r2SCAN ΔSCF on r2SCAN+rVV10 geometries predicts that a Si atom (in Cl3Si; bonded to 3 Cl, and to 3 W of the surface) of the adsorbed product of the step SiCl4 → SiCl3* + Cl* on bare W(110) (coverage 0.88 per nm²) (remark: its lab check passed, but had no case like this; the product may have lower forms) has a core-level Si 2p3/2 binding energy (from the Fermi level, calibrated to one measured line) of 101.31 eV. r2SCAN on HSE06 geometries gives the Al_La–Zr_La pair in hexagonal lanthanum(III) oxide (charge 0, spin 1/2, about Cs symmetry, nucleus: O with 1 Al at 1.84 Å, 1 Zr at 2.20 Å and 2 La at 2.49 Å, 2.2 Å from the atom with the most spin) (remark: this charge is never the stable one) a quadrupole coupling eQVzz/h of ¹⁷O of -0.95 MHz and a net spin on the atom (in its Voronoi cell) of 0.019 electrons. BEEF-vdW on rev-vdW-DF2 geometries gives an ordered monolayer of the sulfonic acid C12H26O3S (R-SO3H → RSO3* + H*, R = dodecyl, H* on a surface anion) on alpha-phase Al2O3 with a clean exposed (1-102) plane (packing density 2.74 molecules/nm², 2 per supercell) (remark: not checked against measurements) a reaction energy per molecule (from the uncoated surface and the gas, negative if favourable) of -3.69 eV. rev-vdW-DF2 gives the band of the rock of CH3 bonded to Ge (2 modes per cell) at the reacting site after the step SiH3CH3(g) → SiH3* + CH3* (at neighbouring atoms of two dimers in one row (bare Ge and bare Ge)) on Si(001)-(2×1):H surface (termination intact outside the sites involved) (cell area 2.4 nm²) (remark: not checked against measurements; the product may have lower forms) an infrared intensity (per cell, field normal to the surface) of 0.4 km/mol. r2SCAN on r2SCAN+rVV10 geometries predicts that a C atom (in C2H5Zn; bonded to 2 H, C and Zn) of the adsorbed product of the step ZnEt2 → ZnEt* + Et* on bare Ag(111) (coverage 0.87 per nm²) (remark: the product may have lower forms) has a Bader charge of C (ground state) of -0.30 e, a Bader charge of C (with the core hole, counting its charge) of -1.12 e and an adsorbate's gain of Bader electrons with the core hole (which overstates the charge transfer) of 0.72. CCSD(T)//ωB97X-D3(BJ) gives the gas-phase EI fragmentation ZrF4(PH3) + e⁻ → [ZrF3(PH3)]⁺ + F + 2e⁻ (remark: not checked against measurements) a thermochemical threshold energy at 0 K of 12.96 eV. DFT-LDA predicts that polar Pca2₁ HfO2 with cation-site fractions of 3.12% Sc and 3.12% P (fully relaxed, one Hf30ScPO64 special quasirandom structure (SQS), single-domain, x_1 along the long axis and x_3 along P, with P referenced to fluorite) (remark: not checked against measurements) has a piezoelectric constant e33 of -1.31 C/m², a piezoelectric constant e31 of -1.42 C/m², a piezoelectric constant e32 of -1.40 C/m², a piezoelectric constant e15 of -0.15 C/m² and a piezoelectric constant e24 of 0.69 C/m². r2SCAN on r2SCAN+rVV10 geometries predicts that a C atom (in C5H15N2O3Sn; bonded to 3 H and O) of the adsorbed product of the step O-SnMe(NMe2)2* + O3 → O-Sn(NMe2)2(OOOMe)* (earlier: SnMe(NMe2)3 binds at O-H and loses NMe2 as HNMe2) on α-cristobalite SiO2(101) surface with 4.9 single silanol groups per nm² (surface coverage 0.61 nm⁻²) (remark: the product may have lower forms) has a Bader charge of C (ground state) of 0.45 e, a Bader charge of C (with the core hole, counting its charge) of -0.62 e and an adsorbate's gain of Bader electrons with the core hole (which overstates the charge transfer) of 0.06. HSE06-D3(BJ)//r2SCAN+rVV10 predicts that the reaction CH3* + H* → CH4(g) (recombinative desorption) at two bonded surface atoms (In-CH3 and N-H) on otherwise unpassivated GaN(10-10) surface (1.32 nm² surface cell) (remark: r2SCAN+rVV10 missed its lab check on barriers) has an activation barrier of 2.71 eV and a reverse barrier (from the adsorbed products) of 1.02 eV. HSE06 on r2SCAN+rVV10 geometries predicts that Gd in place of Al at the 180° domain wall on (10-10) in wurtzite AlN (the zigzag inversion boundary IDB*, charge 0, one defect per 185 Å² of wall) (remark: not checked against measurements) has a binding energy to the wall (positive if they attract) of 0.048 eV and a size of its energy difference between the two domains of 0.000 eV. rev-vdW-DF2 predicts that AlH3(N(CH3)3) on the Rh(111) surface at an F precoverage of 9.9 per nm² (surface cell area 1.01 nm²) (remark: this method missed its lab check on clean surfaces; an adsorbed state may be short-lived; it may split as it lands) has an adsorption energy (negative if bound) of -3.58 eV and a change in adsorption energy from the clean surface (positive if weaker) of 0.44 eV. HSE gives a Be substitutional on Si complexed with a vanadium substitutional on Si in 4H-carborundum (space group P6_3mc, hexagonal) (4H polytype, charge 0, spin 1/2, on the hexagonal site of Si and the quasi-cubic site of Si, about C1 symmetry, nucleus: Si with 4 C at 1.86 to 1.90 Å, 1.86 Å from the atom with the most spin, the 2nd highest in isotropic coupling's size of 3 such) a net spin on the atom (in its Voronoi cell) of 0.005 electrons, a net s spin on the atom (in its PAW sphere) of -0.003 electrons, a net p spin on the atom (in its PAW sphere) of -0.006 electrons and a net d spin on the atom (in its PAW sphere) of 0.009 electrons.